Computed values

Q: What does LDA give for trigonal MnNbBr6 [#162] (remark: doubtful)?
A: The electronic density of states near the Fermi level (within about 0.4 eV) is 0.397 states/eV per atom and the spin polarization P close to the Fermi level is -31.11 %.